## CsAgIn2Br8 [P-3]
r2SCAN+rVV10 shifted to the HSE06 gap results
photon energy hν at the 1 per micron onset of direct absorption: 3.64 eV
calculated offset of the absorption onset above the band gap: 0.45 eV
photon energy hν at the 10 per micron onset of direct absorption: 4.06 eV
coefficient of direct absorption for 589 nm light: 0.00 per μm
photovoltaic efficiency limit of a 0.5 μm film from direct optical transitions: 1.0 %

## CaCu3O4 [Cmmm]
r2SCAN shifted to the HSE06 gap results
photon energy hν at the 1 per micron onset of direct absorption: 3.41 eV
calculated offset of the absorption onset above the band gap: 0.52 eV
photon energy hν at the 10 per micron onset of direct absorption: 3.44 eV
coefficient of direct absorption for 589 nm light: 0.00 per μm
photovoltaic efficiency limit of a 0.5 μm film from direct optical transitions: 1.4 %

## Ba2As2O5 [P2_1/c]
r2SCAN shifted to the HSE06 gap results
photon energy hν at the 1 per micron onset of direct absorption: 4.16 eV
calculated offset of the absorption onset above the band gap: 0.03 eV
photon energy hν at the 10 per micron onset of direct absorption: 4.96 eV
coefficient of direct absorption for 589 nm light: 0.00 per μm
photovoltaic efficiency limit of a 0.5 μm film from direct optical transitions: 0.0 %

## C20H17F5N2O2 [P1]
r2SCAN+rVV10 shifted to the HSE06 gap results
photon energy hν at the 1 per micron onset of direct absorption: 5.61 eV
calculated offset of the absorption onset above the band gap: 0.28 eV
photon energy hν at the 10 per micron onset of direct absorption: 5.85 eV
coefficient of direct absorption for 589 nm light: 0.00 per μm
photovoltaic efficiency limit of a 0.5 μm film from direct optical transitions: 0.0 %

## K2PuAs2O6 [C2/m]
r2SCAN shifted to the HSE06 gap results
photon energy hν at the 1 per micron onset of direct absorption: 3.21 eV
calculated offset of the absorption onset above the band gap: 0.37 eV
photon energy hν at the 10 per micron onset of direct absorption: 4.26 eV
coefficient of direct absorption for 589 nm light: 0.00 per μm
photovoltaic efficiency limit of a 0.5 μm film from direct optical transitions: 2.4 %

## SnSO4 [P-1]
r2SCAN+rVV10 shifted to the HSE06 gap results
photon energy hν at the 1 per micron onset of direct absorption: 5.29 eV
calculated offset of the absorption onset above the band gap: 0.40 eV
photon energy hν at the 10 per micron onset of direct absorption: 5.52 eV
coefficient of direct absorption for 589 nm light: 0.00 per μm
photovoltaic efficiency limit of a 0.5 μm film from direct optical transitions: 0.0 %

## GdNbO4 [P2/c]
r2SCAN shifted to the HSE06 gap results
photon energy hν at the 1 per micron onset of direct absorption: 5.43 eV
calculated offset of the absorption onset above the band gap: 0.46 eV
photon energy hν at the 10 per micron onset of direct absorption: 5.71 eV
coefficient of direct absorption for 589 nm light: 0.00 per μm
photovoltaic efficiency limit of a 0.5 μm film from direct optical transitions: 0.0 %

## RbHBrCl [Cm]
r2SCAN+rVV10 shifted to the HSE06 gap results
photon energy hν at the 1 per micron onset of direct absorption: 5.92 eV
calculated offset of the absorption onset above the band gap: 0.04 eV
photon energy hν at the 10 per micron onset of direct absorption: 6.76 eV
coefficient of direct absorption for 589 nm light: 0.00 per μm
photovoltaic efficiency limit of a 0.5 μm film from direct optical transitions: 0.0 %

## NaAg2EuF8 [I422]
r2SCAN shifted to the HSE06 gap results
photon energy hν at the 1 per micron onset of direct absorption: 3.47 eV
calculated offset of the absorption onset above the band gap: 0.65 eV
photon energy hν at the 10 per micron onset of direct absorption: 3.48 eV
coefficient of direct absorption for 589 nm light: 0.00 per μm
photovoltaic efficiency limit of a 0.5 μm film from direct optical transitions: 1.1 %

## V2Te2O9 [Fdd2]
r2SCAN shifted to the HSE06 gap results
photon energy hν at the 1 per micron onset of direct absorption: 3.72 eV
calculated offset of the absorption onset above the band gap: 0.13 eV
photon energy hν at the 10 per micron onset of direct absorption: 4.14 eV
coefficient of direct absorption for 589 nm light: 0.00 per μm
photovoltaic efficiency limit of a 0.5 μm film from direct optical transitions: 0.6 %

## C2H9N4O4PS [P-1]
r2SCAN+rVV10 shifted to the HSE06 gap results
photon energy hν at the 1 per micron onset of direct absorption: 4.63 eV
calculated offset of the absorption onset above the band gap: 0.10 eV
photon energy hν at the 10 per micron onset of direct absorption: 4.77 eV
coefficient of direct absorption for 589 nm light: 0.00 per μm
photovoltaic efficiency limit of a 0.5 μm film from direct optical transitions: 0.0 %

## MgCdSnO4 [Imma]
r2SCAN shifted to the HSE06 gap results
photon energy hν at the 1 per micron onset of direct absorption: 3.33 eV
calculated offset of the absorption onset above the band gap: 0.10 eV
photon energy hν at the 10 per micron onset of direct absorption: 4.19 eV
coefficient of direct absorption for 589 nm light: 0.00 per μm
photovoltaic efficiency limit of a 0.5 μm film from direct optical transitions: 2.1 %

## FrRb2I3 [P-3m1]
r2SCAN+rVV10 shifted to the HSE06 gap results
photon energy hν at the 1 per micron onset of direct absorption: 4.76 eV
calculated offset of the absorption onset above the band gap: 0.03 eV
photon energy hν at the 10 per micron onset of direct absorption: 5.55 eV
coefficient of direct absorption for 589 nm light: 0.00 per μm
photovoltaic efficiency limit of a 0.5 μm film from direct optical transitions: 0.0 %

## C14H14ClNO2S [P-1]
r2SCAN+rVV10 shifted to the HSE06 gap results
photon energy hν at the 1 per micron onset of direct absorption: 4.30 eV
calculated offset of the absorption onset above the band gap: 0.05 eV
photon energy hν at the 10 per micron onset of direct absorption: 4.45 eV
coefficient of direct absorption for 589 nm light: 0.00 per μm
photovoltaic efficiency limit of a 0.5 μm film from direct optical transitions: 0.0 %

## Ba4LaTiNb3O15 [P3m1]
r2SCAN shifted to the HSE06 gap results
photon energy hν at the 1 per micron onset of direct absorption: 4.37 eV
calculated offset of the absorption onset above the band gap: 0.27 eV
photon energy hν at the 10 per micron onset of direct absorption: 4.62 eV
coefficient of direct absorption for 589 nm light: 0.00 per μm
photovoltaic efficiency limit of a 0.5 μm film from direct optical transitions: 0.0 %

## NaBi3O4Cl2 [Amm2]
r2SCAN shifted to the HSE06 gap + spin-orbit coupling results
photon energy hν at the 1 per micron onset of direct absorption: 3.53 eV
calculated offset of the absorption onset above the band gap: 0.43 eV
photon energy hν at the 10 per micron onset of direct absorption: 4.25 eV
coefficient of direct absorption for 589 nm light: 0.00 per μm
photovoltaic efficiency limit of a 0.5 μm film from direct optical transitions: 1.0 %

## Mn2ZrSnO6 [R3]
r2SCAN+U shifted to the HSE06 gap results
photon energy hν at the 1 per micron onset of direct absorption: 4.22 eV
calculated offset of the absorption onset above the band gap: 0.51 eV
photon energy hν at the 10 per micron onset of direct absorption: 4.84 eV
coefficient of direct absorption for 589 nm light: 0.00 per μm
photovoltaic efficiency limit of a 0.5 μm film from direct optical transitions: 0.1 %

## CsKFe2Br8 [P-1]
r2SCAN+U+rVV10 shifted to the HSE06 gap results
photon energy hν at the 1 per micron onset of direct absorption: 3.07 eV
calculated offset of the absorption onset above the band gap: 0.03 eV
photon energy hν at the 10 per micron onset of direct absorption: 3.17 eV
coefficient of direct absorption for 589 nm light: 0.00 per μm
photovoltaic efficiency limit of a 0.5 μm film from direct optical transitions: 3.9 %

## SrBi4Si3O13 [P6_3]
r2SCAN shifted to the HSE06 gap results
photon energy hν at the 1 per micron onset of direct absorption: 5.06 eV
calculated offset of the absorption onset above the band gap: 0.18 eV
photon energy hν at the 10 per micron onset of direct absorption: 5.20 eV
coefficient of direct absorption for 589 nm light: 0.00 per μm
photovoltaic efficiency limit of a 0.5 μm film from direct optical transitions: 0.0 %

## Ba2HfF8 [Cm]
r2SCAN shifted to the HSE06 gap results
photon energy hν at the 1 per micron onset of direct absorption: 8.93 eV
calculated offset of the absorption onset above the band gap: 0.17 eV
photon energy hν at the 10 per micron onset of direct absorption: 9.91 eV
coefficient of direct absorption for 589 nm light: 0.00 per μm
photovoltaic efficiency limit of a 0.5 μm film from direct optical transitions: 0.0 %

## LiNiScF6 [P42nm]
r2SCAN+U shifted to the HSE06 gap results
photon energy hν at the 1 per micron onset of direct absorption: 6.64 eV
calculated offset of the absorption onset above the band gap: 0.23 eV
photon energy hν at the 10 per micron onset of direct absorption: 7.50 eV
coefficient of direct absorption for 589 nm light: 0.00 per μm
photovoltaic efficiency limit of a 0.5 μm film from direct optical transitions: 0.0 %

## NaTl3Cl6 [P2_1/c]
r2SCAN+rVV10 shifted to the HSE06 gap results
photon energy hν at the 1 per micron onset of direct absorption: 3.01 eV
calculated offset of the absorption onset above the band gap: 0.27 eV
photon energy hν at the 10 per micron onset of direct absorption: 4.01 eV
coefficient of direct absorption for 589 nm light: 0.00 per μm
photovoltaic efficiency limit of a 0.5 μm film from direct optical transitions: 4.3 %

## SiTeS [P2_1/c]
r2SCAN+rVV10 shifted to the HSE06 gap results
photon energy hν at the 1 per micron onset of direct absorption: 2.81 eV
calculated offset of the absorption onset above the band gap: 0.14 eV
photon energy hν at the 10 per micron onset of direct absorption: 3.11 eV
coefficient of direct absorption for 589 nm light: 0.00 per μm
photovoltaic efficiency limit of a 0.5 μm film from direct optical transitions: 6.5 %

## Na4Fe3AlO8 [P1]
r2SCAN+U shifted to the HSE06 gap results
photon energy hν at the 1 per micron onset of direct absorption: 4.74 eV
calculated offset of the absorption onset above the band gap: 0.01 eV
photon energy hν at the 10 per micron onset of direct absorption: 4.84 eV
coefficient of direct absorption for 589 nm light: 0.00 per μm
photovoltaic efficiency limit of a 0.5 μm film from direct optical transitions: 0.0 %